Simulation summary

When a boron-on-silicon substitution (site 1 of 2) in rhombohedral CuInO6Si2 (R3, #146) (1 out of 8) is calculated with rMS-RPBEl, the total magnetization of the cell is 1 Bohr magnetons and the largest local magnetic moment (spin contribution) is 0.335 Bohr magnetons.
We ran r²SCAN on the (110) surface of ScZrRuFe (F-43m) (11.1 Å film) (remark: doubtful: it includes the strain energy of another functional's geometry) and found that its surface energy γ is 1.94 J/m^2.
When monoclinic Mn6N (C2/m, #12) is calculated with vdW-DF3-opt1, the N(E) within ~0.4 eV of EF is 1.161 states/eV per atom.
When the (1 0 0) tetragonal Ag4Zn5 surface (I4/mmm, #139) (12.4-Å-thick slab) is calculated with r2SCAN+SOC (remark: doubtful: it includes the strain energy of another functional's geometry), the surface energy γ is 1.07 J/m^2.